Simulation summary

Formula	Symmetry	Case	Theory	Remark	Result
Sr2CuO2I2	-	sheet, +0.5% biaxial strain in its plane	PBE	doubtful	density of states within about 0.2 eV of the Fermi level 0.146 states/eV per atom; mean in-plane stress, positive in tension 0.694 N/m
ordered Pd₂Ge₀.₅Si₀.₅	P6̄m2	-	vdW-DF-C09	-	density of states within about 0.2 eV of the Fermi level 0.462 states/eV per atom
ZrVN2	P4/mmm	at 2.5 GPa	PBEsol	-	density of states within about 0.2 eV of the Fermi level 0.728 states/eV per atom; spin polarisation near the Fermi level 32.57 %; largest spin moment on one atom 0.716 μB
CdI2-type IrTe₂	-	-	PBE	-	density of states within about 0.2 eV of the Fermi level 0.582 states/eV per atom; mean Fermi velocity 5.728 10⁵ m/s
ZrNbN2	P4/mmm	+1.2% biaxial strain in the (001) plane	PBE	-	density of states within about 0.2 eV of the Fermi level 0.470 states/eV per atom; mean in-plane stress, positive in tension 6.812 GPa
Y₄Pd₄AlBi intermetallic	P4/m	-	PBE	-	density of states within about 0.2 eV of the Fermi level 0.569 states/eV per atom
barium gallium hydride BaGa₂H₂	P3̄m1	uniaxial [0001] strain of +3%, laterally clamped	r2SCAN	-	density of states within about 0.2 eV of the Fermi level 0.051 states/eV per atom; energy relative to the unstrained cell 2.861 meV/atom; uniaxial stress, positive in tension 1.910 GPa
Cu2OSe	P-4m2	-0.8% biaxial strain in the (001) plane	PBE	-	density of states within about 0.2 eV of the Fermi level 0.440 states/eV per atom; mean Fermi velocity 4.592 10⁵ m/s; energy relative to the unstrained cell 0.724 meV/atom; mean in-plane stress, positive in tension -0.821 GPa
Si3Ge2Sn	P3m1	+2.4% biaxial strain in the (10-10) plane, other dimensions held	PBE	-	density of states within about 0.2 eV of the Fermi level 0.079 states/eV per atom; energy relative to the unstrained cell 12.92 meV/atom; mean in-plane stress, positive in tension 3.348 GPa
gold indium antimonide AuIn₂Sb₂	P3̄m1	P = 2 GPa	PBE	doubtful: the cells may differ in a second way, such as a distortion that only some of them made, so their differences needn't come from the stated change	density of states within about 0.2 eV of the Fermi level 0.528 states/eV per atom
scandium bismuth iron oxide ScBi₂FeO₆	C2/m	-	PBE	-	density of states within about 0.2 eV of the Fermi level 0.420 states/eV per atom; spin polarisation near the Fermi level -75.78 %; largest spin moment on one atom 2.329 μB
nickel bismuth tin oxide NiBi₂SnO₆	Cm	-	PBEsol	not the ground state	density of states within about 0.2 eV of the Fermi level 0.059 states/eV per atom; spin polarisation near the Fermi level -9.76 %; largest spin moment on one atom 1.525 μB
PbGePBi	R3m	-	r2SCAN	-	density of states within about 0.2 eV of the Fermi level 0.359 states/eV per atom; mean Fermi velocity 7.336 10⁵ m/s
InBSb₂	R3m	-	TPSS	-	density of states within about 0.2 eV of the Fermi level 0.210 states/eV per atom; mean Fermi velocity 4.520 10⁵ m/s
TaN	P63/mmc	on the lattice of MoN	AM05	-	density of states within about 0.2 eV of the Fermi level 0.260 states/eV per atom; mean Fermi velocity 5.026 10⁵ m/s
hafnium niobium oxide Hf₂NbO₆	P3̄m1	-	RPBE	-	density of states within about 0.2 eV of the Fermi level 0.685 states/eV per atom
Hf₂Ag intermetallic	I4/mmm	-	PBEsol	-	density of states within about 0.2 eV of the Fermi level 0.416 states/eV per atom; mean Fermi velocity 4.682 10⁵ m/s; melting point 1706 K
hafnium ruthenium silicide HfRuSi	F4̄3m	lattice fixed to that of VRuSi	WC	-	density of states within about 0.2 eV of the Fermi level 1.186 states/eV per atom; mean Fermi velocity 3.281 10⁵ m/s
molybdenum silicide Mo₃Si	Fm3̄m	-	PBEsol	-	density of states within about 0.2 eV of the Fermi level 0.735 states/eV per atom; mean Fermi velocity 4.422 10⁵ m/s
In3Te2S	P-3m1	+1.5% biaxial strain in the (0001) plane	r2SCAN	-	density of states within about 0.2 eV of the Fermi level 0.430 states/eV per atom; energy relative to the unstrained cell 2.515 meV/atom; mean in-plane stress, positive in tension 1.000 GPa
Ru₅Pt₃ intermetallic	P6̄m2	+0.8% (0001) biaxial strain	r2SCAN	-	density of states within about 0.2 eV of the Fermi level 1.104 states/eV per atom; energy relative to the unstrained cell 3.121 meV/atom; mean in-plane stress, positive in tension 4.272 GPa
NbZrPbBaO₆	Pmmm	-	PBEsol	-	density of states within about 0.2 eV of the Fermi level 0.307 states/eV per atom
ScPb2PS6	Fm-3m	at 2 GPa	PBEsol	-	density of states within about 0.2 eV of the Fermi level 0.434 states/eV per atom
ReSeTe	P6̄m2	-	rev-vdW-DF2	-	density of states within about 0.2 eV of the Fermi level 0.978 states/eV per atom
Cu₃PSb	P6̄m2	-	r2SCAN	doubtful: the k-mesh, or the interpolation on it, may be too coarse	density of states within about 0.2 eV of the Fermi level 0.586 states/eV per atom
bismuth ruthenium iron oxide Bi₂RuFeO₆	C2/m	-	PBEsol	-	density of states within about 0.2 eV of the Fermi level 0.583 states/eV per atom; spin polarisation near the Fermi level -37.67 %; largest spin moment on one atom 3.133 μB
Si₄CGe₃	Amm2	+3% uniaxial strain parallel to [100]	TPSS	-	density of states within about 0.2 eV of the Fermi level 0.131 states/eV per atom
Zr₂Hf₂C₃N	R3̄m	-	WC	-	density of states within about 0.2 eV of the Fermi level 0.170 states/eV per atom
NbRu intermetallic	P6̄m2	-	PBE	-	density of states within about 0.2 eV of the Fermi level 1.185 states/eV per atom; mean Fermi velocity 4.026 10⁵ m/s
TaSi	Cmmm	on the lattice of ZrSi	LAK	-	density of states within about 0.2 eV of the Fermi level 0.466 states/eV per atom; mean Fermi velocity 8.067 10⁵ m/s
lead germanide PbGe₉	Imm2	-	LAK	-	density of states within about 0.2 eV of the Fermi level 0.033 states/eV per atom
Nb₄TaCN₄	Amm2	-	r2SCAN	-	density of states within about 0.2 eV of the Fermi level 0.311 states/eV per atom